Calculated properties

r²SCAN + SOC predicts that C8H6BrN3O2 [P-1] has a spin-splitting energy ΔE (VB) of 0.00 meV, a coefficient α of the SOC-induced valence-band spin splitting of 0.00 eV Å, a conduction-band spin splitting Δc of 0.00 meV and a conduction-band spin-splitting coefficient α of 0.00 eV Å. r²SCAN + SOC predicts that Mo2WTe2Se4 [P3m1] has a spin-splitting energy ΔE (VB) of 190 meV and a conduction-band spin splitting Δc of 19 meV. r²SCAN + SOC gives HgTlPF6 [Cm] a spin-splitting energy ΔE (VB) of 0.00 meV, a coefficient α of the SOC-induced valence-band spin splitting of 0.13 eV Å and a conduction-band spin splitting Δc of 380 meV. r²SCAN + SOC predicts that PbN3Br [Pnma] has a spin-splitting energy ΔE (VB) of 0.00 meV, a coefficient α of the SOC-induced valence-band spin splitting of 0.00 eV Å, a conduction-band spin splitting Δc of 0.00 meV and a conduction-band spin-splitting coefficient α of 0.00 eV Å. r²SCAN + SOC predicts that strontium zirconium selenide (SrZrSe3) [Pnma] has a spin-splitting energy ΔE (VB) of 0.00 meV, a coefficient α of the SOC-induced valence-band spin splitting of 0.00 eV Å, a conduction-band spin splitting Δc of 0.00 meV and a conduction-band spin-splitting coefficient α of 0.00 eV Å. r²SCAN + SOC predicts that HgCuSI [Pna21] has a spin-splitting energy ΔE (VB) of 0.00 meV, a coefficient α of the SOC-induced valence-band spin splitting of 0.07 eV Å and a conduction-band spin splitting Δc of 0.00 meV. r²SCAN + SOC predicts that C24H14F12N4O8Rh2 [P-1] has a spin-splitting energy ΔE (VB) of 0.00 meV, a coefficient α of the SOC-induced valence-band spin splitting of 0.00 eV Å, a conduction-band spin splitting Δc of 0.00 meV and a conduction-band spin-splitting coefficient α of 0.00 eV Å. r²SCAN + SOC gives Ir2PdSr4O9 [P1] a spin-splitting energy ΔE (VB) of 29 meV, a coefficient α of the SOC-induced valence-band spin splitting of 0.11 eV Å, a conduction-band spin splitting Δc of 23 meV and a conduction-band spin-splitting coefficient α of 0.12 eV Å.